* Cr2MoVN4 (space group P-6m2), (11-20) facet, 4.1 Å slab: GGA-PBEsol (remark: doubtful) magnetic moment per atom 0.08 μB/atom
* CoAg3Al3 (space group R3m), (11-20) surface, 4.3 Å film: r2SCAN meta-GGA magnetic moment per atom 0.27 μB/atom